DFT results

r²SCAN gives Al4TaN5 (P3m1) a density of 5.67 g/cm³, an energy above competing phases of 144 meV/atom and a cohesive energy of 6.06 eV/atom.

r²SCAN gives Fe2Pd5Au2 (C2/m) a density of 12.70 g/cm³, a cohesive energy of 4.18 eV/atom and a states at Fermi level of 0.435 per eV per atom.

r²SCAN gives Zr3Pt (Pm-3n) a density of 9.66 g/cm³, a cohesive energy of 6.29 eV/atom and a states at Fermi level of 1.209 per eV per atom.

r²SCAN gives HfNbSb (I4/mmm) a density of 10.42 g/cm³, a cohesive energy of 5.60 eV/atom and a states at Fermi level of 0.51 per eV per atom.